Simulation summary

[r2SCAN+SOC] Ag3PSe4 (space group Pmn21, No. 31) (remark: The undoped crystal's own electrons and holes change the coefficient by 10 μV/K or more up to 10¹⁹ per cm³ at 900 K, and the second set's often at heavier doping and lower temperature too. Those values hang on the gap, and on giving electrons and holes the same relaxation time. r2SCAN usually makes a gap too narrow. HSE06 gives these bands a gap of 1.40 eV): intrinsic carrier concentration at 600 K = 1.4e+16 cm⁻³, intrinsic carrier concentration at 900 K = 4.3e+17 cm⁻³
[r2SCAN+SOC] K2AgSb (space group Cmcm, No. 63) (remark: The undoped crystal's own electrons and holes change the coefficient by 10 μV/K or more up to 10¹⁸ per cm³ at 900 K, and the second set's often at heavier doping and lower temperature too. Those values hang on the gap, and on giving electrons and holes the same relaxation time. r2SCAN usually makes a gap too narrow. HSE06 gives these bands a gap of 1.67 eV): intrinsic carrier concentration at 900 K = 2.8e+16 cm⁻³
[r2SCAN+SOC] 6R-CaGe2 (space group R-3m) (remark: The undoped crystal's own electrons and holes change the coefficient by 10 μV/K or more up to 10²⁰ per cm³ at 300 K, up to 10²⁰ at 600 K and up to 10²⁰ at 900 K, and the second set's often at heavier doping and lower temperature too. Those values, of which some even have their sign reversed, hang on the overlap, and on giving electrons and holes the same relaxation time. r2SCAN can close a real gap. HSE06 gives these bands no gap): intrinsic carrier concentration at 300 K = 2.4e+20 cm⁻³, intrinsic carrier concentration at 600 K = 2.6e+20 cm⁻³, intrinsic carrier concentration at 900 K = 3.1e+20 cm⁻³
[r2SCAN+SOC] Sr4(CN2)N2 (space group Pnma, No. 62) (remark: The undoped crystal's own electrons and holes change the coefficient by 10 μV/K or more up to 10¹⁸ per cm³ at 900 K, and the second set's often at heavier doping and lower temperature too. Those values hang on the gap, and on giving electrons and holes the same relaxation time. r2SCAN usually makes a gap too narrow. HSE06 gives these bands a gap of 2.14 eV; The holes are so heavy that they may hop rather than move in bands, which the calculation assumes): intrinsic carrier concentration at 900 K = 2e+16 cm⁻³
[r2SCAN+SOC] ordered AgAlTe1.5Se0.5 (space group C2, No. 5): intrinsic carrier concentration at 900 K = 1.7e+15 cm⁻³
[HSE06+SOC] MgCuAs (space group P4/nmm): intrinsic carrier concentration at 300 K = 3e+17 cm⁻³, intrinsic carrier concentration at 600 K = 5.7e+18 cm⁻³, intrinsic carrier concentration at 900 K = 2.1e+19 cm⁻³
[HSE06+SOC] Ga4SnSb2Te (space group I-42m, No. 121): intrinsic carrier concentration at 600 K = 1.5e+16 cm⁻³, intrinsic carrier concentration at 900 K = 3.4e+17 cm⁻³
[HSE06+SOC] rhombohedral cesium tribromogermanate: intrinsic carrier concentration at 900 K = 1.3e+15 cm⁻³
[HSE06+SOC] Cu2ZnSnSe3S (space group P1, No. 1): intrinsic carrier concentration at 600 K = 3.7e+15 cm⁻³, intrinsic carrier concentration at 900 K = 1.4e+17 cm⁻³
[r2SCAN+SOC] cinnabar (mercury(II) sulfide): intrinsic carrier concentration at 900 K = 5.1e+15 cm⁻³
[HSE06+SOC] AgAuAl2O4 (space group P-6m2): intrinsic carrier concentration at 900 K = 3.9e+16 cm⁻³
[HSE06+SOC] SrSnTe2 (space group P4/mmm, No. 123): intrinsic carrier concentration at 300 K = 1.1e+14 cm⁻³, intrinsic carrier concentration at 600 K = 4.9e+16 cm⁻³, intrinsic carrier concentration at 900 K = 6.8e+17 cm⁻³
[r2SCAN+SOC] Mg6Bi2AsN (space group Fm-3m, No. 225) (remark: The undoped crystal's own electrons and holes change the coefficient by 10 μV/K or more up to 10¹⁸ per cm³ at 600 K and up to 10¹⁹ at 900 K, and the second set's often at heavier doping and lower temperature too. Those values, of which some even have their sign reversed, hang on the gap, and on giving electrons and holes the same relaxation time. r2SCAN usually makes a gap too narrow. HSE06 gives these bands a gap of 0.39 eV): intrinsic carrier concentration at 300 K = 1.9e+15 cm⁻³, intrinsic carrier concentration at 600 K = 1.8e+17 cm⁻³, intrinsic carrier concentration at 900 K = 1.6e+18 cm⁻³
[r2SCAN+SOC] ordered CdSe0.2S0.8 (space group R3m, No. 160): intrinsic carrier concentration at 600 K = 3.5e+14 cm⁻³, intrinsic carrier concentration at 900 K = 2.4e+16 cm⁻³
[HSE06] NdRh3C (space group Pm-3m, No. 221): intrinsic carrier concentration at 300 K = 1.3e+21 cm⁻³, intrinsic carrier concentration at 600 K = 1.3e+21 cm⁻³, intrinsic carrier concentration at 900 K = 1.3e+21 cm⁻³
[r2SCAN+SOC] La5AgSe8 (space group I-4, No. 82): intrinsic carrier concentration at 900 K = 6.3e+15 cm⁻³
[r2SCAN+SOC] CuAl3As2Se2 (space group P-4m2) (remark: The undoped crystal's own electrons and holes change the coefficient by 10 μV/K or more up to 10¹⁸ per cm³ at 900 K, and the second set's often at heavier doping and lower temperature too. Those values hang on the gap, and on giving electrons and holes the same relaxation time. r2SCAN usually makes a gap too narrow. HSE06 gives these bands a gap of 1.97 eV): intrinsic carrier concentration at 900 K = 4.3e+16 cm⁻³
[r2SCAN+SOC] BaMoON2 (space group C2221, No. 20) (remark: The undoped crystal's own electrons and holes change the coefficient by 10 μV/K or more up to 10¹⁸ per cm³ at 900 K, and the second set's often at heavier doping and lower temperature too. Those values hang on the gap, and on giving electrons and holes the same relaxation time. r2SCAN usually makes a gap too narrow. HSE06 gives these bands a gap of 1.85 eV): intrinsic carrier concentration at 600 K = 1.7e+15 cm⁻³, intrinsic carrier concentration at 900 K = 2e+17 cm⁻³
[HSE06+SOC] Li2Pd (space group P6/mmm, No. 191): intrinsic carrier concentration at 300 K = 9.4e+21 cm⁻³, intrinsic carrier concentration at 600 K = 9.4e+21 cm⁻³, intrinsic carrier concentration at 900 K = 9.4e+21 cm⁻³
[r2SCAN+SOC] wurtzite gallium monoarsenide (space group P63mc, No. 186) (remark: The undoped crystal's own electrons and holes change the coefficient by 10 μV/K or more up to 10¹⁸ per cm³ at 900 K, and the second set's often at heavier doping and lower temperature too. Those values hang on the gap, and on giving electrons and holes the same relaxation time. r2SCAN usually makes a gap too narrow. HSE06 gives these bands a gap of 1.23 eV): intrinsic carrier concentration at 600 K = 1.7e+15 cm⁻³, intrinsic carrier concentration at 900 K = 7.8e+16 cm⁻³
[r2SCAN+SOC] thallium indium sulfide-III (remark: The undoped crystal's own electrons and holes change the coefficient by 10 μV/K or more up to 10¹⁸ per cm³ at 600 K and up to 10¹⁹ at 900 K, and the second set's often at heavier doping and lower temperature too. Those values hang on the gap, and on giving electrons and holes the same relaxation time. r2SCAN usually makes a gap too narrow. HSE06 gives these bands a gap of 0.82 eV): intrinsic carrier concentration at 300 K = 5.8e+14 cm⁻³, intrinsic carrier concentration at 600 K = 2.7e+17 cm⁻³, intrinsic carrier concentration at 900 K = 2.8e+18 cm⁻³
[HSE06+SOC] Sb3AsTe6 (space group P21/m, No. 11): intrinsic carrier concentration at 300 K = 8.8e+16 cm⁻³, intrinsic carrier concentration at 600 K = 4e+18 cm⁻³, intrinsic carrier concentration at 900 K = 1.9e+19 cm⁻³
[r2SCAN+SOC] CaAuSb (space group P63/mmc, No. 194) (remark: The undoped crystal's own electrons and holes change the coefficient by 10 μV/K or more up to 10²⁰ per cm³ at 300 K, up to 10²⁰ at 600 K and up to 10²⁰ at 900 K, and the second set's often at heavier doping and lower temperature too. Those values, of which some even have their sign reversed, hang on the overlap, and on giving electrons and holes the same relaxation time. r2SCAN can close a real gap): intrinsic carrier concentration at 300 K = 3.3e+19 cm⁻³, intrinsic carrier concentration at 600 K = 5.7e+19 cm⁻³, intrinsic carrier concentration at 900 K = 1e+20 cm⁻³
[HSE06+SOC] InAlSb2 (space group R3m): intrinsic carrier concentration at 600 K = 1.4e+15 cm⁻³, intrinsic carrier concentration at 900 K = 7.6e+16 cm⁻³